Calculated properties

Formula; Case; Method; Remark; E_int at R = 0.25 Å [eV]; E_int at R = 0.3 Å [eV]; E_int at R = 0.35 Å [eV]; E_int at R = 0.4 Å [eV]; E_int at R = 0.45 Å [eV]; E_int at R = 0.5 Å [eV]
pair of neutral P and Te atoms in vacuum; lowest electronic state found, relative to the separate atoms; scalar-relativistic PBE0; not checked against measurements; 8244.3; 5504.9; 3789.1; 2664.9; 1929.4; 1439.2